DFT results

We ran r²SCAN on Ru at the Σ9 (114)[1-10] symmetric tilt grain boundary in fcc Ir (one solute atom per 1.25 nm²) (remark: this method missed its lab check) and found that its E_seg,min (from a bulk Ir substitutional site, negative if bound) is 0.00 eV.

When Mo segregant at the Ti-terminated Ir(111)/TiN(111) coincidence interface (area per solute 1.02 nm², supercell with 16:13 surface cells, rotation angle 13.9°, in-plane strains in TiN of 0.8% and 0.8%) is calculated with GGA-PBEsol (remark: not checked against measurements; an idealized interface, with no sites tried inside the TiN), the E_seg,min (from a bulk Ir substitutional site, negative if bound) is 0.16 eV.

When Zn at the Ir(111)/3C-SiC(111) coincidence interface with Si-terminated SiC (area per solute 0.77 nm², supercell with 4:3 surface cells, rotation angle 30°, in-plane strains in SiC of 1.9% and 1.9%) is calculated with GGA-PBEsol (remark: not checked against measurements; an idealized interface, with no sites tried inside the SiC), the E_seg,min (from a bulk Ir substitutional site, negative if bound) is -0.48 eV.

We ran r²SCAN on S at the Ir/TaN coincidence phase boundary, (111) plane of Ir against the Ta-terminated (0001) plane of WC-type TaN (solute on an Ir site 0.4 Å from the interface, one per 1.02 nm², 16:13 cell match, 13.9° rotation, TaN strain 2.7% and 2.7%) (remark: not checked against measurements; an idealized interface, with no sites tried inside the TaN; the solute relaxes over 1 Å off that site) and found that its solute binding energy relative to a substitutional site in bulk Ir, negative if bound is -1.31 eV.

We ran r²SCAN on Ru at the coincidence-site interface formed by Ir(111) and wurtzite-type AlN(000-1) with N termination (most stable interstitial configuration, interfacial area of 0.77 nm² per solute, 4:3 surface-cell matching, rotated 30°, strains of 1% and 1% applied to AlN) (remark: not checked against measurements; an idealized interface, with no sites tried inside the AlN) and found that its solute binding energy relative to a substitutional site in bulk Ir, negative if bound is 0.34 eV.

We ran RPBE+D4 on Co dopant at the coincidence-site-lattice interface between Ir(111) and two stacked graphene sheets (one solute per 0.83 nm² of interface, 13:16 surface-cell match, rotation angle 13.9°, graphene under -0.5% and -0.5% in-plane strain) (remark: not checked against measurements; an idealized interface, with no sites tried inside the graphene) and found that its E_seg,min (from a bulk Ir substitutional site, negative if bound) is -0.23 eV.

We ran r²SCAN on Cu at the Ir(111)/α-Al2O3(0001) coincidence interface with Al-terminated α-Al2O3 (on the most open Ir position, 1 solute per 0.77 nm², 3:1 surface-cell ratio, 30° in-plane rotation, Al2O3 under -1.1% and -1.1% strain) (remark: not checked against measurements; an idealized interface, with no sites tried inside the Al2O3; the cell's two interfaces act on each other across the thin layer) and found that its solute binding energy relative to a substitutional site in bulk Ir, negative if bound is -0.42 eV.